DFT results

With r²SCAN, we obtain for Na2Cr2AsSe6 in C2/m a net magnetic moment μ of 0.45 μB/atom.

With r²SCAN+U+rVV10, we obtain for Ag5NiBr8 in No. 71 a net magnetic moment μ of 0.00 μB/atom.

Calculations on Ti5ZnSn3 in No. 193 with r²SCAN yield a net magnetic moment μ of 0.00 μB/atom.

Calculations on KMgPu2Cl8 in No. 10 with r²SCAN+rVV10 yield a net magnetic moment μ of 0.92 μB/atom.

With r²SCAN, we obtain for Ba4PaIr3O12 in No. 166 a net magnetic moment μ of 0.00 μB/atom.

Calculations on RuH2Cl6 in No. 15 with r²SCAN+rVV10 yield a net magnetic moment μ of 0.22 μB/atom.

With r²SCAN+U+rVV10, we obtain for Mn2VCl6 in No. 12 a net magnetic moment μ of 0.00 μB/atom.

Calculations on Mg4Co7As6 in No. 229 with r²SCAN yield a net magnetic moment μ of 0.02 μB/atom.

With r²SCAN, we obtain for YSc6Zr in No. 187 a net magnetic moment μ of 0.55 μB/atom.

Calculations on Nb2Ni9Pd in No. 123 with r²SCAN yield a net magnetic moment μ of 0.00 μB/atom.

Calculations on BaYFe2O5 in No. 51 with r²SCAN+U yield a net magnetic moment μ of 0.00 μB/atom.

With r²SCAN, we obtain for EuZn2Sn2 in No. 11 a net magnetic moment μ of 0.00 μB/atom.

Calculations on MnAm6Si2S14 in P3 with r²SCAN yield a net magnetic moment μ of 1.78 μB/atom.

Calculations on Ta3Mn2Ru in No. 123 with r²SCAN yield a net magnetic moment μ of 0.00 μB/atom.

With r²SCAN, we obtain for B2 GdAg a net magnetic moment μ of 0.00 μB/atom.

Calculations on BaCrCdH6 in P-6m2 with r²SCAN yield a net magnetic moment μ of 0.29 μB/atom.

Calculations on Nb2V3Mn in No. 166 with r²SCAN yield a net magnetic moment μ of 0.00 μB/atom.

With r²SCAN, we obtain for K3Ba2TcO6 in No. 12 a net magnetic moment μ of 0.00 μB/atom.

With r²SCAN, we obtain for VCr5Si2 in No. 115 a net magnetic moment μ of 0.00 μB/atom.

Calculations on U4P3Se in No. 47 with r²SCAN yield a net magnetic moment μ of 0.00 μB/atom.

With r²SCAN+U, we obtain for CuAm2(SO4)2(TeO3)2 in No. 2 a net magnetic moment μ of 0.52 μB/atom.

Calculations on V10Ga6N in No. 162 with r²SCAN yield a net magnetic moment μ of 0.02 μB/atom.

Calculations on Ca2NiTe4O10Cl2 in No. 2 with r²SCAN+U yield a net magnetic moment μ of 0.11 μB/atom.

With r²SCAN, we obtain for Ba2HTeO6 in P1 a net magnetic moment μ of 0.00 μB/atom.